Calculated properties

## SiClI* dissociation to SiI* and Cl* on C54-phase TiSi2(131) with mixed Si/Ti termination (indexed with a < b < c)
optB88-vdW//rev-vdW-DF2 results
remark: the same calculation in rev-vdW-DF2 missed its lab check; no saddle was found on the path
Ea along the proposed path (from the adsorbed reactant): 0.00 eV